TiTa4NbC6 in P3m1, +1.6% uniaxial strain along [0001] | PBEsol | mean transverse strain: -0.400 %
MgCr4S8 in R3m, +3% uniaxial strain along [11-20] | PBE | mean transverse strain: -0.866 %
VZrTe8 in P422, +1% uniaxial strain parallel to [110] | PBEsol | mean transverse strain: -0.227 %
h-BN, -2% uniaxial strain parallel to [11-20] | rev-vdW-DF2 | mean transverse strain: 0.170 %
ordered Sn0.25Si0.75 in P3m1, +0.8% uniaxial strain parallel to [11-20] | LDA | mean transverse strain: -0.207 %
wurtzite GaP in P63mc, +1.5% uniaxial strain along [1-100] | PBEsol | mean transverse strain: -0.318 %
Zr3P2S3 in P-62m, -0.5% uniaxial strain parallel to [0001] | PBEsol | mean transverse strain: 0.060 %
CuNiZr in P-62m, -1.5% uniaxial strain parallel to [1-100] | PBE | mean transverse strain: 0.624 %
Cu3S2Se in P-6m2, +2.4% uniaxial strain parallel to [0001] | PBEsol (remark: doubtful) | mean transverse strain: -0.294 %
FeMn3Si4 in R3, +1% uniaxial strain parallel to [0001] | PBE | mean transverse strain: -0.224 %
AlInSb2 in P-4m2, +1.5% uniaxial strain along [001] | LDA | mean transverse strain: -0.507 %
2H-SnS2 in P-3m1, -1.2% uniaxial strain parallel to [1-100] | PBE+D3(BJ) | mean transverse strain: 0.344 %